r2SCAN predicts that Si₈C₅Ge₃ (Pm, monoclinic) (at a pressure of 10 GPa) has a cell length a of 6.407 Å, a cell parameter along the b axis of 2.900 Å, a cell length c of 11.02 Å, a crystallographic density D_x of 4.143 g/cm3 and an average nearest-neighbor distance of 1.877 Å.

PBE gives Ga₁₃Ni₆Mn₇ (R3̄m, rhombohedral) a cell length a of 12.55 Å and a cell length c of 7.773 Å.

PBE+D3(BJ) gives ReTiSe₄ (P6̄m2, hexagonal) a cell length a of 3.395 Å, a cell length c of 12.17 Å, a crystallographic density D_x of 7.521 g/cm3 and an average nearest-neighbor distance of 2.534 Å.

PBEsol gives silver metaniobate (Pm3̄m, cubic) a cell length a of 3.948 Å, a crystallographic density D_x of 6.712 g/cm3 and an average nearest-neighbor distance of 2.138 Å. As measured, it has a = 3.96 Å (cubic Pm-3m, 903 K). As measured, AgNbO3 (phase not stated) has a density of 6.8 g/cm³ (theoretical (X-ray) density).

PBEsol gives NbTaK₂O₆ (P4/mmm, tetragonal) (ε_biax = -1% in the (001) plane) a cell length a of 3.948 Å, a cell length c of 8.007 Å, a crystallographic density D_x of 5.962 g/cm3, an average nearest-neighbor distance of 2.143 Å, a minimum first-shell coordination distance d_min of Nb of 1.974 Å and a maximum first-shell bond length around niobium of 1.999 Å.

PBEsol predicts that LaCsS₂ (R3̄m, rhombohedral) (ε_biax = +3% in the (0001) plane) has a cell length a of 4.411 Å, a cell length c of 23.25 Å, a crystallographic density D_x of 4.272 g/cm3, an average nearest-neighbor distance of 3.074 Å, a minimum first-shell coordination distance d_min of Cs of 3.528 Å and a maximum first-shell bond length around cesium of 3.528 Å. When unstrained LaCsS2 (α-NaFeO2 type, R-3m) is measured, a = 4.306, c = 24.08 Å (X-ray diffraction).

PBEsol gives SnZrHfGeO₈ (Pm, monoclinic) (-0.5% [001] uniaxial strain) a cell length a of 4.725 Å, a cell parameter along the b axis of 3.155 Å, a cell length c of 9.394 Å, a crystallographic density D_x of 6.985 g/cm3, an average nearest-neighbor distance of 1.997 Å and a minimum first-shell coordination distance d_min of Hf of 2.053 Å.

PBE predicts that ScInAl2N4 (P2/m) has a cell length a of 5.293 Å, a cell parameter along the b axis of 3.084 Å, a cell length c of 5.370 Å, a crystallographic density D_x of 5.410 g/cm3, an average nearest-neighbor distance of 2.125 Å and a β (conventional cell) of 109.2 degrees.